crystal	symmetry	system	method	computed band gap E_g [eV]
rhombohedral As1 In5 P4	R-3m, rhombohedral	(11-20) face, film 5.8 angstroms in thickness	HSE06 hybrid DFT	0.00
tetragonal Al1 Au1 Ta1	P4/nmm, tetragonal	-	HSE06 hybrid DFT	0.00
K2PtH4	P42/mnm	(100) surface, 5.6 Å film	GGA-PBEsol	3.25
tetragonal In1 La1 Y2	I-4m2, tetragonal	(100) face, film 9.5 angstroms in thickness	r2SCAN meta-GGA	0.00